First-principles data

Compound; Space group; Case; Functional; Remark; Ionization energy [eV]
Pb₂CdSeTe₂(110) surface; C2/m, No. 12; 8.3 Å thick layer; TM; -; 4.79
Mg2AgAlS4; I-42m; (100) surface, 11.3 Å film; r²SCAN; -; 6.49
scheelite LiLuF₄(001) surface; -; 10.5 Å thick layer; r²SCAN; -; 8.93
Sc2Se3; Fddd; (010) surface, 5.4 Å film; HSE; -; 6.08
bismuth titanium oxide (Bi₂Ti₂O₇); C2/m, No. 12; (110) face, 11.2 Å thick layer; LDA; -; 6.48
SnGe₄C(010) surface; Cm, No. 8; 3.8 Å thick layer; GGA-PBEsol; -; 4.72
cesium indium bromide (CsInBr₂); C2/c, No. 15; (001) face, 16.7 Å thick layer; sX-LDA; -; 4.82
LiCdPSe4; I-4; (100) surface, 9.3 Å film; r²SCAN; -; 6.07
MoO2Cl2; -; sheet; HSEsol; -; 9.08
strontium arsenide (Sr₃As₂); Immm, No. 71; (010) face, 11.9 Å thick layer; TM; -; 3.05
Pt₃S₂Te₂Se₂; -; two-dimensional (2D) nanosheet; LDA; -; 5.34
CaFAt; -; Sb substituting for Ca in a sheet, on 1 of 8 sublattice sites; GAM; doubtful; 4.50
magnesium cadmium zinc telluride (MgCdZnTe₃); Imm2, No. 44; (010) face, 8.9 Å thick layer; mTASK; -; 5.71
CdZn2STe2; I-4m2; (100) surface, 6.3 Å film; HISS; -; 5.86
SrZnAsF; -; (100) surface slab, thickness of about 8 Å, with substitution of the outermost As by P; GGA-PBEsol; -; 3.65
potassium gold chloride (K₅AuCl₄); C2/m, No. 12; (010) face, 6.7 Å thick layer; HSE; -; 4.91